Compound & Symmetry & System & Method & Remark & Result \\
\hline
NbMo$_{2}$Te$_{6}$ & C2/m, no. 12 & same cell size and shape as Mo$_{2}$VTe$_{6}$ & optB88-vdW & - & net magnetization 0.02 Bohr magnetons per atom \\
Al$_{7}$NAs$_{6}$ & R3m, no. 160 & - & PET-OMat-S (machine-learned potential) & - & lowest zone-centre optic mode frequency (negative when imaginary) 15.69 cm-1 \\
SnMgC$_{2}$N$_{4}$ & R-3m, no. 166 & - & evGW0@r²SCAN & - & theoretical band-gap energy 3.19 eV \\
PtSnMoS6 & P3m1 & - & rMGGAC & - & average DOS within approximately ±0.2 eV of the Fermi level 0.182 states/eV per atom \\
PdCo$_{3}$Fe & Imm2, no. 44 & - & EAM (force field) & - & isotropic shear modulus μ (Hill approximation) 49.52 GPa; Hill Young's modulus E$_{H}$ 135.1 GPa; Poisson's ratio (Hill) 0.364; v$_{L}$ (polycrystal) 4.991 km s⁻¹; aggregate shear-wave velocity V$_{S}$ 2.305 km s⁻¹; Debye temperature (elastic) 336.9 K \\
Hf3ZrPd4Ge4 & Pm & -0.5% biaxial strain in the (001) plane & r2SCAN & - & lattice parameter a 6.631 Å; cell length b 3.920 Å; lattice constant c 7.733 Å; ρ 11.09 g/cm^3; mean distance to the closest neighbouring atom 2.604 Å; shortest Hf–X distance (X in the first shell) 2.743 Å \\
TlSbF6 & R-3m & started as R-3m & r2SCAN & - & formation energy from the elements -2.50 eV atom⁻¹ \\
Se2S & P21 & -3.6% biaxial strain in the (001) plane & LDA & - & theoretical minimum direct energy gap 1.415 eV \\
Sn$_{3}$Ge$_{2}$Si$_{3}$ & P3m1, no. 156 & - & SCAN & - & theoretical band-gap energy 0.00 eV \\
CIP & Pmmn, no. 59 & - & r²SCAN+D3(BJ) & - & formation energy from the elements 0.87 eV atom⁻¹ \\
AlZn$_{2}$LiSe$_{4}$ & I-4, no. 82 & - & r2SCAN & - & V/N 22.7 Å³ per atom \\
AgSr$_{2}$O$_{2}$Cl & R-3m, no. 166 & - & r2SCAN & - & formation energy from the elements -2.31 eV atom⁻¹ \\
Cu$_{2}$PtMn & P4/mmm, no. 123 & at 10 gigapascals & PBEsol+SOC & - & average DOS within approximately ±0.2 eV of the Fermi level 0.395 states/eV per atom; largest atomic spin magnetic moment 3.711 μB; highest atom-resolved orbital moment m$_{L}$ in absolute value 0.040 μB \\
LuIn2BiTe4 & P2/m & - & vdW-DF-cx & - & V/N 33.0 Å³ per atom \\
Y2Hf2Rh3 & R-3m & - & TM & - & average DOS within approximately ±0.2 eV of the Fermi level 0.586 states/eV per atom \\
YCuSi & P4/nmm & at 1.5 GPa & r2SCAN & - & lattice parameter a 4.066 Å; lattice constant c 6.557 Å; ρ 5.531 g/cm^3; mean distance to the closest neighbouring atom 2.628 Å; shortest Si–X distance (X in the first shell) 2.488 Å; longest center-to-vertex distance in the Si coordination polyhedron 2.488 Å \\
AlMo$_{3}$Nb$_{3}$Hf & R3, no. 146 & - & RPA@r²SCAN & - & formation energy from the elements -0.09 eV atom⁻¹ \\
Cu4I3Cl & P-43m & -1% biaxial strain in the (001) plane & r2SCAN & - & direction-averaged hole mass m$_{h}$ (harmonic mean) 0.581 mₑ; ΔE vs. the undeformed cell 1.066 meV per atom; average in-plane normal stress (+ tensile, − compressive) -0.439 GPa \\
C14H24Si2 & C2/m & at 2 GPa & LDA & - & theoretical band-gap energy 4.41 eV \\
Li$_{5}$PO & P4/mmm, no. 123 & - & r2SCAN & - & theoretical minimum direct energy gap 1.792 eV \\
CoMg$_{3}$O$_{6}$ & R-3, no. 148 & same cell size and shape as Mg$_{3}$IrO$_{6}$ & r2SCAN & - & net magnetization 0.30 Bohr magnetons per atom \\
Cu$_{3}$AgPt$_{2}$ & P4/mmm, no. 123 & - & AM05 & doubtful: it includes the strain energy of another functional's geometry & formation energy from the elements -0.07 eV atom⁻¹ \\
TiCu$_{2}$BaS$_{4}$ & I222, no. 23 & at 3 gigapascals & HSE06 & - & V/N 21.4 Å³ per atom \\
FeCu$_{2}$SiS$_{4}$ & Pmn2$_{1}$, no. 31 & +−+− spin arrangement & PBEsol & - & mean distance to the closest neighbouring atom 2.192 Å \\